1. In$_2$Ga$_2$As$_3$Sb (No. 156), ε_[1$\bar{1}$00] = +1.6%, uniaxial: r²SCAN unit cell dimension a 4.273 Å, length of lattice vector c 14.02 Å, mass density 5.419 g/cm^3, average nearest-neighbor distance 2.556 Å, min. Sb–1NN distance 2.738 Å, maximum first-shell bond length around antimony 2.822 Å
2. TaTe$_4$ (No. 124), +1.6% [001] uniaxial strain, lateral dimensions fixed: PBEsol (remark: without LO-TO splitting) highest Γ-point phonon frequency 180 cm-1